First-principles data

TiNbSi2 (space group Immm), (100) surface, 5.4 Å film; DFT-PBEsol; near-Fermi-level density of states (DOS, window half-width ≈ 0.2 eV) 0.897 states/eV per atom